harmonic transition-state theory on optB88-vdW//rev-vdW-DF2 gives the step from cyclo[C(CH₂CH₃)(O)CHCHCHCHCH]* and O* (initial state) to cyclo[C(CH₂CH₃)(O)CHCCHCHCH]* and OH* (final state) on the Ru(0001) facet (remark: the same calculation in rev-vdW-DF2 missed its lab check on barriers) a log₁₀(k1/s⁻¹), forward step, per site with θ = 1 for each adsorbed reactant, T = 200 °C of -4.5, a log₁₀(k1/s⁻¹), forward step, per site with θ = 1 for each adsorbed reactant, T = 300 °C of -1.4, a log₁₀(k1/s⁻¹), forward step, per site with θ = 1 for each adsorbed reactant, T = 400 °C of 0.8 and a log10 of the reverse rate constant in s⁻¹ at 300 °C, per site at unit coverages of 7.0.

harmonic transition-state theory on r²SCAN+rVV10//rev-vdW-DF2 gives Al(CH₃)₂(a) + MoO₂Cl₂(a) → Al(CH₃)₂Cl(a) + MoO₂Cl(a) on a Mo(111) surface (remark: the same calculation in rev-vdW-DF2 missed its lab check on barriers; a lower minimum lies just before the saddle) a log₁₀(k1/s⁻¹), forward step, per site with θ = 1 for each adsorbed reactant, T = 200 °C of 13.0, a log₁₀(k1/s⁻¹), forward step, per site with θ = 1 for each adsorbed reactant, T = 300 °C of 12.8 and a log₁₀(k1/s⁻¹), forward step, per site with θ = 1 for each adsorbed reactant, T = 400 °C of 12.8.